Crystal & Symmetry & Functional & C44 [GPa] & Poisson's ratio (Hill) & Polycrystalline longitudinal sound velocity [km/s] & v$_{t}$ (polycrystal) [km/s] & Debye temperature (elastic) [K] \\
\hline
tetragonal Pb$_{2}$Mg$_{4}$BaSi & P4/mmm, No. 123 & PET-MAD-S 1.6 (machine-learned potential) & 29.44 & 0.202 & 3.937 & 2.405 & 263.1 \\